DFT results

[hybrid DFT (HSE06)] Y3PtAu2In3 intermetallic (space group No. 157), neutral H interstitial defect, vs. pure elements, 27 atoms/cell (remark: doubtful: it includes the strain energy of another functional's geometry): defect formation energy = -0.28 eV
[rVV10] Pt3S3TeSe2 (space group No. 8): volume = 21.8 Å³/atom
[hybrid DFT (HSE06)] MgInAl intermetallic (space group No. 107), neutral In vacancy defect, 27-site supercell: density of states within about 0.4 eV of the Fermi level = 0.389 states/eV per atom
[TASK] (001) pyrite-type SiN2 surface, thickness t = 8.9 Å: ionization energy = 5.87 eV
[DFT (r2SCAN)] NiCu3 (space group P4/mmm): volume = 11.1 Å³/atom
[r2SCAN+SOC] Cu8Sb (space group I4/mmm): density of states within about 0.2 eV of the Fermi level = 0.327 states/eV per atom
[r2SCAN+SOC] palladium zirconium arsenide PdZrAs2 (space group No. 129), (100) facet, thickness t = 13.5 Å: work function = 4.55 eV
[hybrid DFT (HSE06)] Rh3Ni3Cu2Al8 intermetallic (space group No. 123): density of states within about 0.4 eV of the Fermi level = 0.277 states/eV per atom
[DFT (r2SCAN)] Sb6Se4S2Te3 (space group No. 2): hole mass (harmonic mean over directions) = 0.425 m_e
[hybrid DFT (HSE06)] (001) BaAg2GeS4 surface (space group No. 23), thickness t = 15.9 Å: calculated smallest direct gap = 2.096 eV
[DFT-PBEsol] Ti3Ru intermetallic (space group No. 225): net moment = 0.27 μB/atom
[SOGGA] La4Pt3Zn (space group Pmm2): density of states within about 0.4 eV of the Fermi level = 0.815 states/eV per atom